With r²SCAN, we obtain for Mg at a Σ = 13 (31-40)[0001] symmetric tilt GB in hexagonal close-packed Ru (solute on the Ru site 2.2 Å away from the interface plane, boundary area of 0.83 nm² per solute atom) (remark: this method missed its lab check) a solute segregation energy, referenced to a substitutional site in bulk Ru (negative values favour segregation) of -0.60 eV.